Simulation summary

Calculations on a Zn atom (bonded to 5 O and 1 H; to 5 O without the defect; 1.81 Å from the defect) at interstitial H (charge -1; as H on metal; nearest metals Zn at 1.7 Å, Zn at 1.8 Å, In at 2.1 Å, In at 3.1 Å and In at 3.3 Å) in amorphous In-Ga-Zn-O (In:Ga:Zn = 2:1:1) with LAK on r2SCAN geometries (remark: such values missed their lab check; a learned potential made the glass; usually not the lowest form at this charge) yield a ⁶⁷Zn quadrupole coupling constant (C_Q) of -10.5 MHz.

Calculations on O-adatom-covered ε-TaN(10-11) (N-terminated) (lateral cell area: 1.12 nm²) with r2SCAN+rVV10//rev-vdW-DF2 (remark: not checked against measurements; the surface itself rearranges) yield an average formation energy per adsorbate at a coverage of 7.1 nm⁻², relative to gas-phase O2 of -4.24 eV and an average formation energy per adsorbate at a coverage of 10.7 nm⁻², relative to gas-phase O2 of -3.78 eV.